CsCeNb2O7 (P4/mmm, no. 123); HSE06 hybrid DFT; theoretical electronic band gap 2.09 eV
Ca2HfS4 (Cmmm); r2SCAN meta-GGA; K0 49 GPa